First-principles data

formula	symmetry	functional	result	lab value
Rb<sub>2</sub>OsO<sub>4</sub>	P-62m	HSE06 hybrid DFT	calculated band-gap energy 2.49 eV	-
Ne2MoS2	P3m1	r2SCAN+rVV10	formation energy -0.60 eV atom⁻¹	-
indium(II) sulfide (InS)	C2/m	DFT (PBE)	formation energy -0.50 eV atom⁻¹	InS (Pnnm): formation enthalpy -133.9 kJ/mol (298 K)
Li<sub>5</sub>BO<sub>4</sub>	Aea2	r2SCAN+rVV10	formation energy -2.21 eV atom⁻¹	-
Ac2NiMnO6	P4/mmm	r2SCAN+U	largest atomic magnetic moment 2.91 Bohr magnetons; magnetisation μ<sub>0M</sub> 0.48 T; unsigned degree of spin polarisation at E<sub>F</sub> 100 %; E(lowest non-FM order) − E(FM) 14 meV per magnetic atom	-
lanthanum lutetium oxide (LaLuO<sub>3</sub>)	P3m1	HSE06 hybrid DFT	calculated minimum direct band gap 5.95 eV	LaLuO3 (perovskite, Pnma): optical gap 5.6 eV
Ti<sub>2</sub>Mn<sub>3</sub>Ga	C2/m	r2SCAN meta-GGA	formation energy -0.21 eV atom⁻¹	-
lithium metatitanate (Li<sub>2</sub>TiO<sub>3</sub>)	Fddd	G0W0 from r2SCAN	lowest direct r2SCAN+G0W0 bandgap 5.21 eV; difference between the direct and fundamental band gaps (G0W0 from r2SCAN) 0.00 eV	-
NaCuFeF<sub>6</sub>	C2	r2SCAN meta-GGA	formation energy -2.44 eV atom⁻¹	-
Cu<sub>2</sub>Fe<sub>3</sub>PdO<sub>8</sub>	R-3m	r2SCAN meta-GGA	calculated band-gap energy 0.00 eV	-
Li<sub>3</sub>Ti<sub>2</sub>O<sub>5</sub>	Cm	r2SCAN+U	mean atomic volume 8.9 Å³/atom	-
Pb<sub>2</sub>Th<sub>5</sub>O<sub>12</sub>	C2/m	DFT (PBEsol)	volumetric mass density 9.66 g/cm³	-